Calculated properties

Within rev-vdW-DF2, SiCl$_3$I adspecies on the Si termination of tetragonal WSi$_2$(112) is found to have a maximum Cl-Si bond length within the adsorbate of 2.05 angstrom and a r(Si–I) within the adsorbate of 2.44 angstrom.
the splitting of a free IrF$_2$Cl molecule into neutral IrF$_2$ and Cl fragments was studied in ωB97M-V//ωB97X-D3(BJ) (remark: not checked against measurements), where its bond dissociation energy at 0 K equals 2.40 eV.
a Si dangling bond with three Si back-bonds near the SiO$_2$/Si$_{0.75}$Ge$_{0.25}$(001) interface, the Si$_{0.75}$Ge$_{0.25}$ strained to Si (0.8 Å into the Si0.75Ge0.25 from interface 2, total charge 0, reaction: Si• + H2O → Si-OH + H) was studied in RPBE + transition-state theory with a kT/h prefactor (remark: one path at one site in one model; the bonds that change differ from those named; the released atom ends up bonded, not free; not checked against measurements), where its log10 of the backward rate constant in s⁻¹, including ZPE correction, at 125 °C equals 3.7 and its log10 of the backward rate constant in s⁻¹, including ZPE correction, at 400 °C equals 7.7.
CH$_3$CHOH/Cu(111) was studied in rev-vdW-DF2, where its net atoms-in-molecules (AIM) charge of the adsorbate equals -0.18 e, its adsorbate-induced work function change, one adsorbate per 0.9 nm² equals -0.54 eV and its highest harmonic wavenumber of the adsorbate equals 3548 1/cm.
CH$_2$CHCHCH$_2$* on Si-terminated C54-TiSi$_2$(111) was studied in r2SCAN+rVV10//rev-vdW-DF2 (remark: the same calculation in rev-vdW-DF2 missed its lab check on binding energies), where its free energy of adsorption with harmonic vibrational contributions at 200 °C and 10 Pa equals 0.01 eV, its free energy of adsorption with harmonic vibrational contributions at 300 °C and 10 Pa equals 0.29 eV and its free energy of adsorption with harmonic vibrational contributions at 400 °C and 10 Pa equals 0.57 eV.
Within CCSD(T)//ωB97X-D3(BJ), cleavage of the AlH$_3$–PH$_3$ bond in gas-phase AlH$_3$(PH$_3$) (remark: not checked against measurements) is found to have a bond dissociation energy at 0 K of 0.55 eV.
Within r2SCAN-D4//ωB97X-D3(BJ), gaseous RuBr2(CO)3 (name: dibromotricarbonylruthenium) (remark: not checked against measurements) is found to have a vertical ionization energy of 9.04 eV, an adiabatic ionisation energy of 8.90 eV, an electron affinity at the fixed neutral geometry of 2.39 eV, an EA_ad of 2.93 eV and a vertical detachment energy of the anion of 3.17 eV.
Within r2SCAN, vacancy-mediated migration of Li in tetragonal Ti$_2$N [P4$_2$/mnm, No. 136] (Ti sublattice, paired with V_Ti, rich limits at the elemental references or the onset of spontaneous vacancy formation, other compounds not considered) (remark: this method missed its lab check; diffusion in real samples may be far faster) is found to have an E$_a$ for diffusion, equilibrium c$_v$, Ti-rich of 5.95 eV and an E$_a$ for diffusion, equilibrium c$_v$, N-rich of 3.74 eV.